formula & theory & remark & result \\
\hline
Fm-3m CaF2(111) on Fm-3m Cu(111) & r²SCAN+rVV10 & this method missed its lab check & optical dielectric constant of the film along the surface normal 2.21 \\
interface between Ti$_3$W and Al$_2$O$_3$ & r2SCAN & a learned potential made the glass; this method failed a lab check: effective work function on HfO₂ & effective work function (EWF) 3.694 eV \\
amorphous La0.5Ta0.5O1.22N0.52 on 3C-SiC & r2SCAN & a learned potential made the glass; this method failed its lab check & dielectric film density 7.178 g/cm³; ε$_∞$ of the gate dielectric 4.881 \\
film of orthorhombic YGe(001) on tetragonal Nb$_4$N$_5$(100) & r²SCAN+rVV10 & - & work of separation (WoS) 1.81 J m⁻²; shortest interatomic distance across the interface 1.98 Å; work function of YGe minus that of Nb$_4$N$_5$ -1.30 eV \\
ZnO/Mg$_x$Zn$_{1-x}$O (x = 0.125) heterostructure, coherently strained to (0001)-oriented Mg$_{0.1875}$Zn$_{0.8125}$O & HSE06 + SOC & this method failed a lab check: barrier for holes & E$_v$(ZnO) - E$_v$(Mg$_{0.125}$Zn$_{0.875}$O) 0.103 eV \\
I4/mmm Ba4Sb2O(101) on I-42d CuGaS2(103) & r²SCAN+rVV10 & - & work of separation (WoS) 1.49 J m⁻²; shortest interatomic distance across the interface 1.90 Å; interfacial dipole shift -3.52 eV \\
AlGaN$_2$(000$\bar{1}$)/LaZn$_5$ interface & r2SCAN & - & interfacial energy 0.96 J m⁻² \\
interface between Ag$_3$Nb and HfO$_2$ & r2SCAN & a learned potential made the glass & metal work function after separation from the dielectric 4.051 eV; work per unit area to separate the interface without relaxation 0.780 J m⁻² \\
Pm-3m NbO(110) on I-42d CuGaSe2(101) & r²SCAN+rVV10 & - & shortest interatomic distance across the interface 2.50 Å; interfacial dipole shift -2.06 eV \\
perovskite Ti$_3$AlC(111)/SiO$_2$(101) [I$\bar{4}$2d] contact & r²SCAN+rVV10 with HSE06 band edges & this method failed a lab check: a barrier's change between two metals on one substrate & electron Schottky barrier 2.66 eV; hole Schottky barrier 5.17 eV \\
Ag(111)/berlinite-type AlPO$_4$(10$\bar{1}$2) & r²SCAN+rVV10 & - & interlayer distance at the interface 2.64 Å \\
film of cubic CaTe(100) on β-Ba$_2$TiO$_4$(001) & r²SCAN+rVV10 & - & work of separation (WoS) 0.57 J m⁻²; shortest interatomic distance across the interface 2.25 Å; interfacial dipole shift 2.18 eV \\